| Formula | Symmetry | Case | Method | Remark | Result |
|---|---|---|---|---|---|
| yavapaiite-type BaMoP2O8 | - | - | DFT (LDA) | doubtful | density of states within about 0.4 eV of the Fermi energy 0.253 states/eV per atom; spin polarization P close to the Fermi level 91.80 % |
| TaMo3As4 | Cmc21 | +4.5% shear strain between [001] and [010] | DFT-r2SCAN | - | density of states within about 0.4 eV of the Fermi energy 0.541 states/eV per atom; ΔE vs. the undeformed cell 13.37 meV/atom; shear stress component 5.660 GPa |